DFT results

With HSE06 ΔSCF on r²SCAN+rVV10 geometries, we obtain for a surface Ti atom (bonded to 2 F and 4 O, and to N of the adsorbate; 1.3 Å below the adsorbate-free surface's top heavy atom) beside intact adsorbed pyridine on fluorinated anatase TiO2(101), with 5.2 terminal F and 5.2 bridging F per nm² (coverage 0.86 per nm²) (remark: its lab check passed, but had no case like this; less sure, as electrons probably drifted into a level that the hole pulls down; less sure for a transition metal in a compound) a core-level Ti 2p3/2 binding-energy shift (relative to the substrate's own line) of 0.49 eV. With PBEsol ΔSCF on r²SCAN+rVV10 geometries, we obtain for a surface Ti atom (bonded to 3 N, and to O of the adsorbate; 0.7 Å above the adsorbate-free surface's top heavy atom) beside adsorbed atomic O on fully NH-covered TiN(111), with NH on the N sites that continue the bulk lattice (surface coverage 1.08 nm⁻²) (remark: its lab check passed, but had no case like this; an idealized termination; a bond of the surface opens) a core-level Ti 2p3/2 binding-energy shift (relative to the substrate's own line) of 0.21 eV. Calculations on a surface Ti atom (bonded to 8 Si, and to C of the adsorbate; 0.1 Å below the adsorbate-free surface's top heavy atom) beside intact adsorbed CH2 on bare C54-TiSi2(001) (coverage 0.64 per nm²) with PBEsol ΔSCF on r²SCAN+rVV10 geometries (remark: its lab check passed, but had no case like this; the thin slab distorts; the surface is metastable, as it has a lower form) yield a core-level Ti 2p3/2 binding-energy shift (relative to the substrate's own line) of 0.33 eV.